Computed values

When the reaction Si-O + H2 → Si-H + H-O of one molecule with one Si-O bond in Si30B8O72 model of borosilicate glass with four B for every 15 Si (at one 1.63 Å bond picked as typical, with the attacked Si bonded to 4 O, and the leaving O to 2 Si at an angle of 124° to the bond) is calculated with PBE0-D3(BJ) on r²SCAN+rVV10 geometries (remark: the glass is a bond-switching model), the theoretical gap of the cell at Γ (before the molecule comes) is 8.25 eV, the theoretical gap of the cell at Γ (with the molecule beside it, before it reacts) is 8.30 eV, the theoretical gap of the cell at Γ (at the transition state) is 7.10 eV and the theoretical gap of the cell at Γ (in the product) is 8.08 eV.
We ran PBE0-D3(BJ) on r²SCAN+rVV10 geometries on the reaction Ga-O + NH3 → Ga-NH2 + H-O of one molecule with one Ga-O bond in amorphous Ga2O3 (at one 1.84 Å bond picked as typical, with the attacked Ga bonded to 4 O, and the leaving O to 3 Ga at angles of 114° and 114° to the bond) (remark: a learned potential made the glass; the attacked bond doesn't fully break) and found that its theoretical gap of the cell at Γ (at the transition state) is 4.40 eV and its theoretical gap of the cell at Γ (in the product) is 3.76 eV.
When the reaction C=C + HBr → C(Br)-CH of one molecule with one C=C bond in a-C:H with 36 at.% H (modeled as C96H54) (at one 1.35 Å bond picked for a low transition state, with the attacked C bonded to 1 H and 2 C, and the double bond's other C to 1 H and 2 C at angles of 118° and 125° to the bond) is calculated with PBE0-D3(BJ) on r²SCAN+rVV10 geometries (remark: the glass is a bond-switching model; the highest of 2 saddles), the theoretical gap of the cell at Γ (at the transition state) is 1.99 eV.
When the reaction Si-H + NH3 → Si-NH2 + H2 of one molecule with one Si-H bond in hydrogenated amorphous silicon, with 10% H (modelled as H12Si108) (at one 1.5 Å bond picked as typical, with the attacked Si bonded to H at 1.50, Si at 2.30, Si at 2.32 and Si at 2.32 Å, and the leaving H to 1 Si) is calculated with PBE0-D3(BJ) on r²SCAN+rVV10 geometries (remark: a learned potential made the glass), the theoretical gap of the cell at Γ (before the molecule comes) is 2.33 eV, the theoretical gap of the cell at Γ (with the molecule beside it, before it reacts) is 2.12 eV and the theoretical gap of the cell at Γ (in the product) is 2.33 eV.